Calculated properties

When an O atom (in O3Ru; bonded to Ru) of the adsorbed product of the step RuO4 → RuO3* + O* on uncovered (111) face of iridium (surface concentration Γ = 0.98 nm⁻²) is calculated with PBEsol ΔSCF on r²SCAN+rVV10 geometries (remark: not checked against measurements; the product may have lower forms), the ΔBE(O 1s) vs. O bonded to Ru in RuO4(g) (adsorbate-free surface work function Φ added) is -4.21 eV.
When zinc on the hafnium site near the interface of a-HfO2 on a-InGa3Zn2O8 (within a-HfO2, 2.5 Å beyond interface 2, first shell of 6 O) is calculated with HISS (remark: one site in one model; includes a wider rearrangement of the stack; involves a charge at which the stack's own anions bond to each other; the same calculation in HSE06 missed its lab check), the (+3/+2) charge transition level above the VBM of amorphous InGa3Zn2O8 is 1.36 eV.
When one impact of a neutral 25 eV H atom on Ru(0001) without adsorbates (incidence: normal, impact parameters: 0.77 Å (first-layer Ru) and 1.30 Å (Ru, 2.0 Å deep), slab temperature: 0 K, depth origin: topmost host atom, positive downward) is calculated with r²SCAN molecular dynamics (remark: one trajectory, not a mean; leaves out the loss to the electrons, which may be larger), the rise in potential energy 0.1 fs into the simulation is -0.47 eV, the rise in potential energy 1 fs into the simulation is -1.68 eV, the rise in potential energy 1.9 fs into the simulation is -2.58 eV, the rise in potential energy 2.8 fs into the simulation is 1.72 eV, the rise in potential energy 3.8 fs into the simulation is 5.67 eV and the rise in potential energy 4.8 fs into the simulation is -1.15 eV.
We ran r²SCAN on an O atom (bonded to 2 In and 1 Ga at 1.85 to 2.18 Å) in amorphous In-Ga-Zn oxide (In:Ga:Zn = 1:2:1) (defect-free, quenched sample 5) (remark: such values missed their lab check; a learned potential made the glass) and found that its ¹⁷O quadrupole coupling constant (C_Q) is 2.73 MHz and its electric field gradient asymmetry parameter is 0.72.
We ran r²SCAN ΔSCF on an O atom (of a hydroxyl; neighbours In at 2.20 Å (which has 5 O), In at 2.21 Å (6 O), Zn at 2.38 Å (5 O); H at 0.965 Å; 0.97 Å from the defect) at interstitial H (charge -1; as a hydroxyl; nearest metals Zn at 2.6 Å, Zn at 2.6 Å, In at 2.6 Å, In at 2.6 Å and Ga at 2.7 Å) in a-InGaZnO (In:Ga:Zn = 5:1:3) (remark: a learned potential made the glass; metals trap two of the electrons, and in HSE06 such forms are almost never as stable as charge +1; includes a lasting rearrangement of the glass; without the cell's charged background, about 0.2 eV higher per unit of positive charge) and found that its O 1s core-level binding energy shift relative to the O average in the defect-free film is 1.23 eV.
When Zn2SnO4 (P4122) with Ce at 3.12% of the Zn positions and a dopant density of 7.7×10^20 cm^-3 (uncharged dopants in a regular array, each next to 4 oxygen atoms, r2SCAN lattice as before doping, SOC ignored) is calculated with LAK on r²SCAN geometries (remark: the same calculation in HSE06 missed its lab check; the relaxation didn't fully converge), the optical band gap widening of the undoped host with the same number of electrons in the rigid-band model is 0.942 eV, the Drude effective mass of the dopant-free host with as many conduction electrons, modelled with rigid bands is 0.400 m0 and the unscreened plasmon energy of the undoped host at matched electron density in the rigid-band approximation (RBA) is 1.63 eV.
We ran ωB97X-D3(BJ) on the gas-phase abstraction SiH(N(CH3)2)3 + F → Si(N(CH3)2)3 + HF and found that its F-H bond length in the second product (bond formed by the reaction) is 0.93 angstrom, its MBO of the newly formed F–H bond in product 2 is 0.97 and its Hirshfeld charge at the F center of the second product is -0.22 e.
We ran HSE on V_O near the Si2N2O/Si(001) interface (within a-Si2N2O, 4.5 Å beyond interface 1, first shell of 2 Si) (remark: one site in one model; shallow levels aren't counted) and found that its defect charge stable across the Si bandgap is 0.00 e.
When an O atom (bonded to 1 In and 2 Ga; 2.26 Å from the defect) at an O vacancy (charge 0; the missing O was bonded to 3 Ga; nearest metals Ga at 1.4 Å, Ga at 1.8 Å, Ga at 2.2 Å, Ga at 3.4 Å and Ga at 3.4 Å) in amorphous In-Ga oxide (In:Ga = 1:5) is calculated with r²SCAN (remark: not checked against measurements; a learned potential made the glass; with the core hole its sign may differ), the initial-state contribution to the O 1s binding energy shift from the average over O atoms in the defect-free film is 0.21 eV and the initial-state O 1s core-level binding energy shift relative to the same atom in the defect-free structure is 0.48 eV.
We ran r²SCAN with a full core hole on an O atom (neighbours Zn at 1.88 Å (which has 4 O), Zn at 1.90 Å (4 O), Zn at 1.90 Å (4 O)) in amorphous Ga-Zn-O with Ga:Zn = 1:5 (non-defective cell, melt-quench realization 5, spectrum broadened by 1 eV, photon energies calibrated using the experimental ZnO peak) (remark: such values missed their lab check; a learned potential made the glass) and found that its photon energy at which the O K-edge absorption cross section first reaches 0.25 Mb is 531.51 eV, its centre of gravity of the oxygen K-edge X-ray absorption spectrum over 528–548 eV is 538.80 eV, its E_peak (O K-edge XAS, peak 1 of 3) is 534.6 eV, its O K-edge XAS peak position (peak 2 of 3) is 538.5 eV and its photon energy at the 3rd of 3 O K-edge absorption maxima is 546.8 eV.
We ran ωB97M-V/SMD//B3LYP-D4 with no outer waters on the aqueous [InI2(H2O)4]⁺ ion (six-coordinate, distorted octahedral, singlet spin state) and found that its smallest In–I Wiberg bond index (WBI) is 0.83, its maximum In–I Wiberg bond index is 0.84, its minimum indium–water Wiberg bond index is 0.25 and its maximum indium–water bond order (Wiberg) is 0.26.
When a C(O) center in HfO2 (Pca2_1) (on O bonded to 4 Hf at 2.18 Å on average, magnetization 1 μB per cell at charge +5 and 0 μB per cell at charge +4) is calculated with r²SCAN (remark: it has rearranged away from the named sites; one charge is never the lowest (negative U); an unsure charge correction; a lower structure may be missing; such barriers missed their lab check, and real ones can be far lower), the Marcus barrier for conduction-band electron capture by the +5 charge state is 1.15 eV, the classical thermal barrier for hole capture from the 1D configuration-coordinate model, starting charge state +4 is 0.07 eV and the Marcus activation energy for hole capture by the defect in charge state +4 is 0.07 eV.